## α-cristobalite SiO2(101) with 4.9 single silanols per nm², band of the symmetric Hf-Cl stretch of Cl bonded to Hf (mixed with the skeletal bend at Hf bonded to three Cl and three O; one mode per cell) at the reacting site after the step Ta-O-H* + HfCl4 → Ta-O-HfCl3* + HCl (earlier: TaCl5 binds at O-H and loses Cl as HCl, then H2O replaces the grafted group's Cl with OH, releasing HCl (four times)), 1.6 nm² cell
rev-vdW-DF2 results
remark: the product may have lower forms
d_avg of the bonds involved in the stretching mode: 2.396 angstrom